O3 Te1 (space group Pnma), absolute temperature 300 K by r²SCAN → median heat-carrier MFP 75 nm, median group velocity of heat-carrying phonons 4.8 km/s, median relaxation time τ of the heat carriers 15 ps
Cu2 Ni1 S4 Si1 (space group Fmm2), absolute temperature 300 K by r²SCAN → median heat-carrier MFP 150 nm, median group velocity of heat-carrying phonons 3.0 km/s, median relaxation time τ of the heat carriers 38 ps
Sc1 Se2 Tl1 (space group R-3m), absolute temperature 300 K by r2SCAN+rVV10 → median heat-carrier MFP 5.0 nm, median group velocity of heat-carrying phonons 2.0 km/s, median relaxation time τ of the heat carriers 2.8 ps
As1 Co1 V1 (space group Pnma), absolute temperature 600 K by r²SCAN → median heat-carrier MFP 17 nm, median group velocity of heat-carrying phonons 3.2 km/s, median relaxation time τ of the heat carriers 4.9 ps
MnTiO4 (space group P21/c), at 300 K by r2SCAN+U → median heat-carrier MFP 32 nm, median group velocity of heat-carrying phonons 4.6 km/s, median relaxation time τ of the heat carriers 5.8 ps
Mn2VO5 (space group C2/c), at 300 K by r2SCAN+U → median heat-carrier MFP 8.1 nm, median group velocity of heat-carrying phonons 3.0 km/s, median relaxation time τ of the heat carriers 2.9 ps
Li4OsH6 (space group R-3c), at 300 K by r²SCAN → median heat-carrier MFP 18 nm, median group velocity of heat-carrying phonons 2.6 km/s, median relaxation time τ of the heat carriers 7.2 ps
F5 Mg1 Mn1 (space group P-1), absolute temperature 300 K by r2SCAN+U → median heat-carrier MFP 6.5 nm, median group velocity of heat-carrying phonons 2.9 km/s, median relaxation time τ of the heat carriers 2.2 ps
HfVBr6 (space group P-31m), at 300 K by r2SCAN+U+rVV10 → median heat-carrier MFP 35 nm, median group velocity of heat-carrying phonons 2.6 km/s, median relaxation time τ of the heat carriers 13 ps
La2CrSbO7 (space group Imma), at 300 K by r2SCAN+U → median heat-carrier MFP 32 nm, median group velocity of heat-carrying phonons 3.2 km/s, median relaxation time τ of the heat carriers 8.9 ps
δ-GeS2 (space group I41/acd), absolute temperature 300 K by r2SCAN+rVV10 → median heat-carrier MFP 34 nm, median group velocity of heat-carrying phonons 2.1 km/s, median relaxation time τ of the heat carriers 15 ps
F1 La3 N4 Si1 (space group Pnma), absolute temperature 600 K by r²SCAN → median heat-carrier MFP 9.8 nm, median group velocity of heat-carrying phonons 2.7 km/s, median relaxation time τ of the heat carriers 3.1 ps
F1 Ga1 O1 (space group P41212), absolute temperature 300 K by r²SCAN → median heat-carrier MFP 33 nm, median group velocity of heat-carrying phonons 3.0 km/s, median relaxation time τ of the heat carriers 9.0 ps
α-CoI2 (space group P-3m1), at 300 K by r2SCAN+U+rVV10 → median heat-carrier MFP 13 nm, median group velocity of heat-carrying phonons 1.6 km/s, median relaxation time τ of the heat carriers 6.3 ps
Mg2 N3 V1 (space group Cmc21), absolute temperature 300 K by r²SCAN → median heat-carrier MFP 88 nm, median group velocity of heat-carrying phonons 4.5 km/s, median relaxation time τ of the heat carriers 16 ps
Cl3 N1 Pr4 S3 (space group P63mc), absolute temperature 300 K by r²SCAN → median heat-carrier MFP 2.4 nm, median group velocity of heat-carrying phonons 1.6 km/s, median relaxation time τ of the heat carriers 1.8 ps